r2SCAN with HSE06 band edges predicts that the Ni/SiGe(110) interface has an electron Schottky barrier of 0.636 eV and a hole Schottky barrier of 0.398 eV.
r2SCAN+rVV10 with HSE06 band edges predicts that Pm-3m ZrRu(110)/Fm-3m BaS(100), lattice match 2 (remark: this method failed a lab check: a barrier's change between two metals on one substrate) has an electron Schottky barrier of 0.0595 eV and a hole Schottky barrier of 3.01 eV.
r2SCAN+rVV10 with HSE06 band edges predicts that F-43m AlAs(100) on Fm-3m CaS(100), fit 2 has a valence band step from the substrate to the film of 1.57 eV and a conduction band step from the substrate to the film of 0.158 eV.
r2SCAN+rVV10 with HSE06 band edges predicts that C2/c LuNbO4(110) grown on P42/mnm ZnF2(100) has a valence band step from the substrate to the film of 2.54 eV and a conduction band step from the substrate to the film of 1.59 eV.
HSE06 + spin-orbit coupling gives the interface of ZnxCd1−xSe (x = 0.375) with Cd0.25Mg0.75S0.625Se0.375 on InP(001) a conduction band step from the first layer to the second layer of 0.735 eV, a valence band step from the second layer to the first layer of 0.796 eV, a calculated E_g(first layer) of 1.62 eV and a calculated E_g(second layer) of 3.15 eV.
r2SCAN+rVV10 gives Fm-3m Al(100) on Fm-3m NiO(100) a minimum distance across the interface d_min of 1.86 angstrom and an interfacial dipole of 1.15 eV.
r2SCAN+rVV10 with HSE06 band edges predicts that the PtO2/CdPSe3 vdW heterojunction has a conduction band step from the bottom layer to the top layer of -0.818 eV.
r2SCAN predicts that a film of HfRe on a-HfO2 (remark: a learned potential made the glass; this method failed a lab check: effective work function on HfO₂) has an effective gate work function φ_m,eff of 3.56 eV.
r2SCAN with HSE06 band edges gives the Rh2Si/InP(110) interface (remark: this method failed a lab check: a barrier's change between two contacts on one III–V crystal; this method failed a lab check: a barrier's change between two nitrides or other such compounds on Si or Ge) an electron Schottky barrier of 0.163 eV and a hole Schottky barrier of 1.17 eV.
Measurements on BeSiN2 (Pna21) find a density of 3.24 g/cm³ (298 K, X-ray). r2SCAN+rVV10 predicts that orthorhombic BeSiN2 in Pna21 has a density ρ of 3.25 g cm⁻³, a ΔE vs. competing phases of -152 meV/atom and a cohesion energy of 6.02 eV per atom.
HSE06 gives AlTe2Br4 in I4/mmm a calculated minimum direct energy gap of 1.34 eV and a calculated E_g^SOC of 1.40 eV.
r2SCAN+rVV10 gives Fm-3m Li2Te(110) on Pm-3m Ca3PN(110) an ideal work of separation of 1.05 J/m2, a minimum distance across the interface d_min of 1.97 angstrom and an interfacial dipole of 1.46 eV.
r2SCAN+rVV10 with HSE06 band edges gives Pnma MgB4(001) grown on I-42d MgSiAs2(110) a valence band step from the substrate to the film of 1.55 eV and a conduction band step from the substrate to the film of 0.471 eV.
r2SCAN+rVV10 predicts that P21/c HfO2(10-1) on P-1 HfZrO4(101) [baddeleyite (-101)] has an ideal work of separation of 3.73 J/m2, a minimum distance across the interface d_min of 2.04 angstrom and an interfacial dipole of -0.00395 eV.
r2SCAN+rVV10 with HSE06 band edges gives Fm-3m KBr(100) grown on Pmc21 AlInN2(010) [wurtzite (10-10)] a valence band step from the substrate to the film of -1.58 eV and a conduction band step from the substrate to the film of 1.42 eV.
r2SCAN+rVV10 gives Fm-3m BaS(100) on Fm-3m KCl(100) an ideal work of separation of 0.595 J/m2, a minimum distance across the interface d_min of 3.18 angstrom and an interfacial dipole of 0.113 eV.